First-principles data

V_N near the Al2SiO5/GaN(0001) interface, 6.2 Å deep in GaN from interface 2, the N-polar (000-1) face of GaN in contact with Al2SiO5, 4-fold Ga coordinated | HSE06 (remark: one site in one model; a metastable level; this method missed its lab check; includes rebonding) | defect transition level above the valence band of GaN for charge +3 → +2, without lattice relaxation after the transition: 1.49 eV | relaxation energy after the vertical transition from charge +3 to +2: 1.00 eV | defect transition level above the valence band of GaN for charge +2 → +3, without lattice relaxation after the transition: -0.43 eV | relaxation energy after the vertical transition from charge +2 to +3: 0.92 eV | ΔQ (+3/+2): 4.4 amu^½ Å